Computed values

Compound, Space group, System, Theory, Result
Sn3Ge3Si4, Imm2, "+1.5% uniaxial strain along [010], other dimensions held", SevenNet-0 (machine-learned potential), strain energy E_s 1.461 meV/atom; uniaxial stress (tension positive) 1.205 GPa
trigonal ZnPb2SnO5, "P3m1, trigonal", "+1.6% equibiaxial strain in (0001), other strain components zero", rev-vdW-DF2, strain energy E_s 5.274 meV/atom; direction-averaged in-plane stress σ_ip (positive for tension) 3.501 GPa
hexagonal Mo2SeTe3, "P-6m2, hexagonal", "+1% equibiaxial strain in (0001), other strain components zero", rev-vdW-DF2, strain energy E_s 2.245 meV/atom; direction-averaged in-plane stress σ_ip (positive for tension) 1.609 GPa
WGeSi, Cm, +2% uniaxial strain along [010], SevenNet-0 (machine-learned potential), strain energy E_s 3.187 meV/atom; uniaxial stress (tension positive) 3.525 GPa
Mg2CdZnSe4, Pm, -2% uniaxial strain along [100], r2SCAN+D3(BJ), strain energy E_s 2.185 meV/atom; uniaxial stress (tension positive) -1.338 GPa
hcp lanthanum, "P63/mmc, hexagonal", "biaxial ε_∥ = +3%, (0001) plane", PET-OMat-S (machine-learned potential), strain energy E_s 6.589 meV/atom; direction-averaged in-plane stress σ_ip (positive for tension) 0.873 GPa
trigonal Sn2Ge5Si, "P3m1, trigonal", "ε = +2.25% along [0001], all other strain components zero", LDA, strain energy E_s 5.231 meV/atom; uniaxial stress (tension positive) 3.076 GPa
trigonal MgZnO2, "P3m1, trigonal", -2% uniaxial deformation along [0001], PBE, strain energy E_s 1.376 meV/atom; uniaxial stress (tension positive) -1.536 GPa